| formula | symmetry | system | functional | electron affinity [eV] |
|---|---|---|---|---|
| strontium phosphide (Sr3P4) | Fdd2 | (010)-oriented surface, top layer SrP, then SrP2, from the bulk band edges | r²SCAN+rVV10 | 2.4 |